formula	space group	case	theory	work function [eV]
HfPdSi	Pnma	(001) surface, 11.4 Å film	PBE	3.83
HfZrSe2Te2	Pm, no. 6	freestanding sheet, 1L	rev-vdW-DF2	4.93